DFT results

hybrid DFT (HSE06) run on beta-trisilicon tetranitride in P6_3/m, interstitial hydrogen, charge 0, spin 1/2, about C3h symmetry, nucleus: N with 3 Si at 1.74 Å, 2.8 Å from the atom with the most spin, mean of 6 alike (remark: this charge is never the stable one) finished: principal ¹⁴N hyperfine value (smallest in size) = -0.42 MHz, principal ¹⁴N hyperfine value (middle in size) = -0.47 MHz, principal ¹⁴N hyperfine value (largest in size) = 1.50 MHz, core-polarization part of the isotropic ¹⁴N hyperfine coupling = -0.47 MHz
transition-state theory on r2SCAN+rVV10 run on SiOCH, modeled as methylated amorphous SiO2 with 2.8 Si-CH3 and 1.4 OH per nm², reaction O-H* + Ru(tmm)(CO)3 → O-Ru(CO)3(tmm·H)* (Ru(tmm)(CO)3 = tricarbonyl(trimethylenemethane)ruthenium) at a full inhibitor layer of pivalic acid (bound by tBuCOOH + OH* → C5H9O2* + H2O; 0.7 per nm²), 1.45 nm² cell, gas at 10 Pa (remark: not checked against measurements; one patch of a glass that a learned potential made; the slab may have a lower form; with estimated vibrations) finished: Arrhenius activation energy of the reaction from the adsorbed state (250 °C) = 1.47 eV, log10 of the prefactor of the reaction from the adsorbed state in s⁻¹ (250 °C) = 13.1, log10 of the rate constant of the reaction from the adsorbed state in s⁻¹ (250 °C) = -1.0, log10 of the reverse rate constant in s⁻¹ (250 °C) = 3.5, log10 of the forward rate per site in s⁻¹, ignoring the reverse reaction (250 °C) = -10.2